MnCsC₃N₃ [Fm3̄m, No. 225]; DFT-HSE06; magnetic moment: 0.12 Bohr magnetons per atom
CaPb2O5 [P-1]; DFT (LDA); m_e*: 0.31 m0
Y₄AsP₂Sb [P2/m, No. 10]; DFT-PBEsol; atomic volume: 24.0 Å³ per atom
Zr8SiC3 [R-3m]; DFT-r2SCAN; atomic volume: 19.0 Å³ per atom